Calculated properties

Q: What does r2SCAN+rVV10 give for the band of the O-H stretch of hydrogen-bonded OH bonded to Si (one mode per cell) at the reacting site after the step O-H* + MoOCl4 → O-MoOCl3* + HCl on OH-terminated α-cristobalite SiO2(101) with 4.9 single Si-OH groups per nm² (1.6 nm² supercell) (remark: such values missed their lab check in r2SCAN+rVV10; the product may have lower forms; rough for a hydrogen-bonded group)?
A: The anharmonic wavenumber (Morse estimate) is 3460 cm-1.

Task: estimate the HSE06 result for a near-interface N dangling-bond defect (N bonded to two Si) with additional Cl in Si4O5N2/Si(001) (within non-crystalline Si4O5N2, 4.5 Å from interface no. 2) (remark: one site in one model).
Answer: net spin moment (charge state 0) 0.00 μB, length of the Cl atom's shortest bond, to N (charge state 0) 1.721 Å and intrinsic atomic orbital (IAO) charge of the Cl atom (charge state 0) 0.14 e